First-principles data

| compound | case | theory | remark | change in adsorption energy from the clean surface (positive if weaker) [eV] |
|---|---|---|---|---|
| O/Rh(111) (EtCp precoverage 1.9 nm⁻²) | surface cell area 1.57 nm² | optB88-vdW//rev-vdW-DF2 | the same calculation in rev-vdW-DF2 missed its lab check on clean surfaces; the clean surface's cell may differ in width | 0.04 |
| MoO2I adsorbed on Mo(110) precovered with 6.2 O per nm² | 1.12 nm² cell | r²SCAN+rVV10//rev-vdW-DF2 | the same calculation in rev-vdW-DF2 missed its lab check on clean surfaces; the layer rearranges into a higher form than its reference, and a lower one may exist; a bond is so stretched that an adsorbate may be little more than its pieces; an adsorbed state may be short-lived | 1.75 |
| MoOCl3 on Si-terminated tetragonal MoSi2(112) with 12.1 preadsorbed O atoms per nm² | surface cell area 1.24 nm² | rev-vdW-DF2 | this method missed its lab check on clean surfaces; the surface itself rearranges; it may split as it lands; an adsorbed state may be short-lived; the layer has a lower arrangement that the search missed; may include a further rebuilding of the surface; it binds differently on the clean surface | 2.53 |
| HCOO adsorbed on Ru(0001) in the presence of 1.3 preadsorbed ethylbenzene molecules per nm² | 1.59 nm² cell, PhEt: ethylbenzene | optB88-vdW//rev-vdW-DF2 | the same calculation in rev-vdW-DF2 missed its lab check on clean surfaces; the clean surface's cell may differ in width | -0.12 |
| atomic O adsorbed on Ir(111) precovered with 3.1 acac per nm² | 1.61 nm² cell, acac: acetylacetonate | r²SCAN+rVV10//rev-vdW-DF2 | the same calculation in rev-vdW-DF2 missed its lab check on clean surfaces; the layer rearranges into a lower form than its reference; the search may have missed a lower arrangement of the layer; the clean surface's cell may differ in width | 0.10 |